Calculated properties

Task: estimate the r2SCAN result for MnNiAl2 (P4/mmm).
Answer: mean atoms-in-molecules (AIM) basin volume for Mn 15.7 Å^3, mean atoms-in-molecules (AIM) basin volume for Ni 18.3 Å^3 and mean atoms-in-molecules (AIM) basin volume for Al 8.4 Å^3

Task: estimate the r2SCAN result for BiF3 (P-3c1).
Answer: mean atoms-in-molecules (AIM) basin volume for Bi 15.3 Å^3 and mean atoms-in-molecules (AIM) basin volume for F 12.0 Å^3

Task: estimate the r2SCAN result for Hf6FeGa2 (P-62m).
Answer: mean atoms-in-molecules (AIM) basin volume for Hf 17.6 Å^3, mean atoms-in-molecules (AIM) basin volume for Fe 20.3 Å^3 and mean atoms-in-molecules (AIM) basin volume for Ga 23.3 Å^3

Task: estimate the r2SCAN result for Sc3CoGa3Si2 (P-62m).
Answer: mean atoms-in-molecules (AIM) basin volume for Sc 11.2 Å^3, mean atoms-in-molecules (AIM) basin volume for Co 16.0 Å^3, mean atoms-in-molecules (AIM) basin volume for Ga 16.6 Å^3 and mean atoms-in-molecules (AIM) basin volume for Si 23.1 Å^3

Task: estimate the r2SCAN result for Sr3Pa2ZrN6 (C2/m).
Answer: mean atoms-in-molecules (AIM) basin volume for Sr 17.4 Å^3, mean atoms-in-molecules (AIM) basin volume for Pa 17.3 Å^3, mean atoms-in-molecules (AIM) basin volume for Zr 12.5 Å^3 and mean atoms-in-molecules (AIM) basin volume for N 15.4 Å^3

Q: What does r2SCAN give for Ta4CP2 (P-62m)?
A: The mean atoms-in-molecules (AIM) basin volume for Ta is 13.4 Å^3, the mean atoms-in-molecules (AIM) basin volume for C is 11.2 Å^3 and the mean atoms-in-molecules (AIM) basin volume for P is 17.6 Å^3.

Task: estimate the r2SCAN+rVV10 result for La5Ge2Se2 (Cmce).
Answer: mean atoms-in-molecules (AIM) basin volume for La 24.9 Å^3, mean atoms-in-molecules (AIM) basin volume for Ge 30.3 Å^3 and mean atoms-in-molecules (AIM) basin volume for Se 33.0 Å^3

Task: estimate the r2SCAN result for Cs2Ga2Sb2O7 (P-3m1).
Answer: mean atoms-in-molecules (AIM) basin volume for Cs 33.9 Å^3, mean atoms-in-molecules (AIM) basin volume for Ga 9.2 Å^3, mean atoms-in-molecules (AIM) basin volume for Sb 27.8 Å^3 and mean atoms-in-molecules (AIM) basin volume for O 17.3 Å^3

Q: What does r2SCAN give for SrMo2Si2C (P4/mmm)?
A: The mean atoms-in-molecules (AIM) basin volume for Sr is 16.8 Å^3, the mean atoms-in-molecules (AIM) basin volume for Mo is 15.5 Å^3, the mean atoms-in-molecules (AIM) basin volume for Si is 19.9 Å^3 and the mean atoms-in-molecules (AIM) basin volume for C is 11.7 Å^3.

Q: What does r2SCAN give for Sr3PdZn (P2_1/m)?
A: The mean atoms-in-molecules (AIM) basin volume for Sr is 27.8 Å^3, the mean atoms-in-molecules (AIM) basin volume for Pd is 46.6 Å^3 and the mean atoms-in-molecules (AIM) basin volume for Zn is 44.5 Å^3.

Q: What does r2SCAN+U give for Mn3OF5 (P2/m)?
A: The mean atoms-in-molecules (AIM) basin volume for Mn is 9.3 Å^3, the mean atoms-in-molecules (AIM) basin volume for O is 14.6 Å^3 and the mean atoms-in-molecules (AIM) basin volume for F is 13.9 Å^3.

Q: What does r2SCAN give for SrPd3Si (P4/nmm)?
A: The mean atoms-in-molecules (AIM) basin volume for Sr is 17.4 Å^3, the mean atoms-in-molecules (AIM) basin volume for Pd is 21.1 Å^3 and the mean atoms-in-molecules (AIM) basin volume for Si is 14.0 Å^3.

Q: What does r2SCAN+rVV10 give for K3IBr6 (P21/c)?
A: The mean atoms-in-molecules (AIM) basin volume for K is 22.7 Å^3, the mean atoms-in-molecules (AIM) basin volume for I is 31.4 Å^3 and the mean atoms-in-molecules (AIM) basin volume for Br is 42.7 Å^3.

Task: estimate the r2SCAN result for Ba3Ag2N (C2/c).
Answer: mean atoms-in-molecules (AIM) basin volume for Ba 32.4 Å^3, mean atoms-in-molecules (AIM) basin volume for Ag 43.8 Å^3 and mean atoms-in-molecules (AIM) basin volume for N 20.1 Å^3

Q: What does r2SCAN+rVV10 give for C9H15BN8 (P-1)?
A: The mean atoms-in-molecules (AIM) basin volume for C is 9.5 Å^3, the mean atoms-in-molecules (AIM) basin volume for H is 6.7 Å^3, the mean atoms-in-molecules (AIM) basin volume for B is 2.4 Å^3 and the mean atoms-in-molecules (AIM) basin volume for N is 13.6 Å^3.

Q: What does r2SCAN give for NiRhSn4 (P4/mmm)?
A: The mean atoms-in-molecules (AIM) basin volume for Ni is 15.4 Å^3, the mean atoms-in-molecules (AIM) basin volume for Rh is 20.6 Å^3 and the mean atoms-in-molecules (AIM) basin volume for Sn is 21.9 Å^3.